Computed values

According to rev-vdW-DF2, the SiHF* → SiF* + H* elementary reaction on Si-terminated ZrSi₂ ((021) facet, axes c < a < b) (remark: not checked against measurements) has a reaction energy E_rxn, non-interacting separate adsorbates of -0.63 eV.
According to RPBE//rev-vdW-DF2, the reaction Ni(tmeda)Cl* → Ni(tmeda)* + Cl* on Ni(111) (tmeda: tetramethylethylenediamine) (remark: this method puts whole depositions too far uphill) has a reaction energy E_rxn, non-interacting separate adsorbates of -0.20 eV.
At the optB88-vdW//rev-vdW-DF2 level, bond scission in MoOBr₃* yielding MoBr₃* + O* on hexagonal MoSi₂(10-11) terminated by Si atoms (remark: this method puts whole depositions too far uphill; the surface itself rearranges) shows a reaction energy E_rxn, non-interacting separate adsorbates of -0.08 eV.
At the r2SCAN+rVV10//rev-vdW-DF2 level, the surface reaction H₂O(ads) + I(ads) → HI(ads) + OH(ads) on Mo(321) bearing 6.3 preadsorbed I per nm² (1.11 nm² cell) (remark: not checked against measurements; an adsorbed state may be short-lived) shows a reaction energy E_rxn, non-interacting separate adsorbates of 0.71 eV.
According to HSE06-D3(BJ)//r2SCAN+rVV10, the etch step (*N)SiF3 + HCl(g) + H2O(g) → *NH + H2O(g) + SiClF3(g) (HCl breaking the last Si-N back bond, with H2O as the proton's relay; once the site has reacted with 2 HF; the site also has a dative bond) on β-phase Si₃N₄(0001) with mixed surface termination, 6.0 NH₂ plus 6.0 NH per nm² (1.50 nm² cell) (remark: not checked against measurements; other bonds change too; the by-product is still bonded; the reference surface relaxed to a lower form) has a final-state energy before desorption, relative to the separated reactants of -1.29 eV and an energy required to desorb both product molecules into the gas phase of 1.31 eV.
According to RPBE//rev-vdW-DF2, the reaction Hf(N(CH3)2)3(Cp)* + H* → Hf(N(CH3)2)3* + CpH* on Hf/N-terminated HfN(100) (remark: this method puts whole depositions too far uphill) has a reaction energy E_rxn, non-interacting separate adsorbates of -0.81 eV.
According to RPBE//rev-vdW-DF2, WCl* → W* + Cl* on tetragonal WSi₂(112), Si termination plus 12.1 Si/nm² preadsorbed (1.24 nm² cell) (remark: this method puts whole depositions too far uphill; the surface itself rearranges; the layer rearranges into a higher form than its reference, and a lower one may exist) has a reaction energy E_rxn, non-interacting separate adsorbates of -0.34 eV.
According to rev-vdW-DF2//r2SCAN+rVV10, the reaction Cl* + H* → HCl(g) (recombinative desorption) at two top atoms that face each other across a trough (Si-Cl and Ge-H) on otherwise hydrogen-terminated Si(110) surface (1.25 nm² cell) (remark: not checked against measurements) has an energy change of reaction, final state = separated products of 2.75 eV, a reaction energy with products still adsorbed of 2.53 eV and an energy cost of desorbing the gaseous product from the surface of 0.22 eV.
According to rev-vdW-DF2, dissociation of adsorbed AlH(CH₃)₂ into Al(CH₃)₂* and H* on Al-terminated RuAl(100) bearing 2.5 acetylacetonate per nm² (1.61 nm² cell, acac: acetylacetonate) (remark: this method puts whole depositions too far uphill) has a reaction energy E_rxn, non-interacting separate adsorbates of 0.02 eV.
At the optB88-vdW//rev-vdW-DF2 level, the surface step HCOOH* → HCO* + OH* on Ru (0001) precovered by 1.3 (Cp) per nm² (1.59 nm² cell) (remark: not checked against measurements; an adsorbed state may be short-lived) shows a reaction energy E_rxn, non-interacting separate adsorbates of -0.53 eV.
According to rev-vdW-DF2, CH₂CHCCH(a) → CHCHCCH(a) + H(a) on the Ir(100) facet (remark: not checked against measurements) has a reaction energy E_rxn, non-interacting separate adsorbates of -0.31 eV.
At the RPBE//rev-vdW-DF2 level, CNH(ads) → NH(ads) + C(ads) on Al-terminated Ni₂Al₃(10-11) (remark: not checked against measurements) shows a reaction energy E_rxn, non-interacting separate adsorbates of -1.55 eV.
At the r2SCAN on r2SCAN+rVV10 geometries level, the reaction Si-O + HCl → Si-Cl + H-O of one molecule with one Si-O bond in amorphous SiOₓ with x = 1.75 (modelled as Si40O70) (at one 1.63 Å bond picked as typical, with the attacked Si bonded to 4 O, and the leaving O to 2 Si at an angle of 137° to the bond) (remark: the same calculation in r2SCAN+rVV10 missed its lab check on reaction energies; the glass is a bond-switching model) shows a ΔrE relative to the infinitely separated molecule and glass, negative if exoergic of 1.18 eV.
According to rev-vdW-DF2, the reaction Si3H8* → SiH3SiH2SiH2* + H* on Si-terminated IrSi(011) (axes b < a < c) precovered with 2.5 CH2CHCH2 per nm² (1.57 nm² cell) (remark: not checked against measurements; it may split as it lands; the layer rearranges into a higher form than its reference, and a lower one may exist; an adsorbate has partly split; an adsorbed state may be short-lived) has a reaction energy E_rxn, non-interacting separate adsorbates of -1.52 eV.
At the rev-vdW-DF2 level, CH₃N(CH)CH₂CN(CH)CH₃(a) → CH₃N(C)CH₂CN(CH)CH₃(a) + H(a) on the Co(0001) facet (remark: not checked against measurements) shows a reaction energy E_rxn, non-interacting separate adsorbates of -0.55 eV.
According to optB88-vdW//rev-vdW-DF2, AlFI₂* → AlI₂* + F* on the Al-terminated NiAl(100) surface (remark: this method puts whole depositions too far uphill; an adsorbate has partly split) has a reaction energy E_rxn, non-interacting separate adsorbates of -0.06 eV.
At the RPBE//rev-vdW-DF2 level, CHCHO(a) → C₂H₂(a) + O(a) on the Rh(100) facet (remark: not checked against measurements) shows a reaction energy E_rxn, non-interacting separate adsorbates of -0.28 eV.
According to HSE06-D3(BJ)//r2SCAN+rVV10, the reaction In (adatom) + As (top layer) → In (top layer) + As (adatom) (an adatom's exchange into the top layer) on clean As-terminated Si(001)-(2×1) (2.36 nm² cell) (remark: not checked against measurements) has a ΔE_rxn of 0.78 eV.
At the RPBE//r2SCAN+rVV10 level, the reaction Bi (second layer) + Ge (top layer) → Bi (top layer) + Ge (second layer) (direct exchange between the top two layers; the two bonded atoms swap places directly, with no adatom or vacancy to help) on clean Ge(001)-(2×1) (2.56 nm² cell) (remark: not checked against measurements) shows a ΔE_rxn of -0.89 eV.
According to RPBE//rev-vdW-DF2, adsorbed CH₂C(CH)CH₂ → adsorbed CH₂C(C)CH₂ + adsorbed H on η2-CuAl(001) with Al/Cu termination, lattice axes labelled so that b < c < a (remark: not checked against measurements) has a reaction energy E_rxn, non-interacting separate adsorbates of 0.70 eV.
At the r2SCAN on r2SCAN+rVV10 geometries level, the reaction Ga-O + HF → Ga-F + H-O of one molecule with one Ga-O bond in amorphous-phase Ga₂O₃ (at one 1.84 Å bond picked as typical, with the attacked Ga bonded to 5 O, and the leaving O to 3 Ga at angles of 99° and 129° to the bond) (remark: the same calculation in r2SCAN+rVV10 missed its lab check on reaction energies; a learned potential made the glass; other bonds change too; the search is unsure in glasses with a metal; the attacked bond doesn't fully break) shows a ΔrE relative to the infinitely separated molecule and glass, negative if exoergic of -0.41 eV.
At the optB88-vdW//rev-vdW-DF2 level, the reaction SiI* + H* → HI* + Si* on Si/Ti-terminated Ti5Si3(0001) (remark: not checked against measurements; the program warned about an electronic state) shows a reaction energy E_rxn, non-interacting separate adsorbates of 2.07 eV.
At the r2SCAN+rVV10//rev-vdW-DF2 level, the CoSi₂(110) surface reaction SiClN(C(CH₃)(NCH(CH₃)₂))(CH(CH₃)₂) → SiN(C(CH₃)(NCH(CH₃)₂))(CH(CH₃)₂) + Cl (Co/Si termination, all species adsorbed) (remark: not checked against measurements) shows a reaction energy E_rxn, non-interacting separate adsorbates of -0.60 eV.
At the RPBE//rev-vdW-DF2 level, the reaction H2O* + I* → HI* + OH* on Si-terminated Mo5Si3(110) (remark: not checked against measurements) shows a reaction energy E_rxn, non-interacting separate adsorbates of 1.01 eV.
According to optB88-vdW//rev-vdW-DF2, the surface reaction WF₆(ads) + H(ads) → WF₅(ads) + HF(ads) on W(110) (remark: this method puts whole depositions too far uphill; an adsorbed state has a lower form, perhaps behind a barrier) has a reaction energy E_rxn, non-interacting separate adsorbates of -0.22 eV.
At the rev-vdW-DF2 level, the reaction Al(hfac)Cl* → AlCl* + hfac* on Al/Cu-terminated θ-CuAl2(101) (hfac: hexafluoroacetylacetonate) (remark: this method puts whole depositions too far uphill; the surface itself rearranges) shows a reaction energy E_rxn, non-interacting separate adsorbates of 0.85 eV.
According to optB88-vdW//rev-vdW-DF2, the reaction CH3C(CH2)NCH* → CH2C(CH2)NCH* + H* on Ni/Si-terminated NiSi(010) (axes b < a < c) (remark: not checked against measurements) has a reaction energy E_rxn, non-interacting separate adsorbates of 0.10 eV.
At the optB88-vdW//rev-vdW-DF2 level, SiH₃Cl* dissociation to SiH₃* + Cl* on the (100) face of Ni-terminated δ-Ni₂Si, axes chosen so that b < a < c, carrying 13.4 Si per nm² (1.05 nm² cell) (remark: not checked against measurements; the surface itself rearranges) shows a reaction energy E_rxn, non-interacting separate adsorbates of -1.24 eV.
According to HSE06-D3(BJ)//r2SCAN+rVV10, the reaction O-H* + Si2Cl6 → O-Si(SiCl3)Cl2* + HCl (first ligand exchange; SiCl3 = trichlorosilyl) on wurtzite ZnO(10-10), hydroxylated with 3.0 nm⁻² terminal OH, 3.0 nm⁻² bridging OH and 3.0 nm⁻² H₂O (1.34 nm² cell) (remark: not checked against measurements) has an E(separated products) − E(separated reactants) of -1.02 eV, a product-complex energy relative to the separated reactants (products adsorbed, not yet desorbed) of -1.19 eV and an energy cost of desorbing the gaseous product from the surface of 0.16 eV.
According to PBE0-D3(BJ) on r2SCAN+rVV10 geometries, the reaction As-Se + NH3 → As-NH2 + H-Se of one molecule with one As-Se bond in amorphous-phase As₂Se₃ (mean over 3 typical bonds) (remark: the same calculation in r2SCAN+rVV10 missed its lab check on reaction energies; a learned potential made the glass; at some sites the attacked bond doesn't fully break) has a ΔrE relative to the infinitely separated molecule and glass, negative if exoergic of 1.12 eV.
According to RPBE//r2SCAN+rVV10, the etch step (*Ge)GeF3 + F(g) → *Ge• + GeF4(g) (F• breaking the last Ge-Ge back bond; once the site has reacted with 2 HF) on H-terminated Ge(100)-(2×1), one H per dimer atom (1.28 nm² cell) (remark: not checked against measurements) has an energy of reaction between the separated reactants and the separated products of -3.27 eV.
According to rev-vdW-DF2, the reaction Al(CH₃CH(CH₂)CH₃)2* + ZrBr₄* → Al(CH₃CH(CH₂)CH₃)2Br* + ZrBr₃* on Al-terminated D023-ZrAl₃(110) (remark: this method puts whole depositions too far uphill) has a reaction energy E_rxn, non-interacting separate adsorbates of 0.47 eV.